Simulation summary

Formula	Case	Method	Remark	Lowest-formation-energy charge state across the whole amorphous In₃GaZn₂O₈ band gap [e]
tin substituting for indium together with added hydrogen near the amorphous Al₂O₃/amorphous In₃GaZn₂O₈ interface	6.6 angstroms inside the In₃GaZn₂O₈ (amorphous) from interface 1	r²SCAN	one site in one model; shallow levels aren't counted	2
near-interface oxygen vacancy in a-HfO₂/a-In₃GaZn₂O₈	0.1 angstroms inside the HfO₂ (amorphous) from interface 1	r²SCAN	one site in one model; shallow levels aren't counted; a lower structure may be missing	2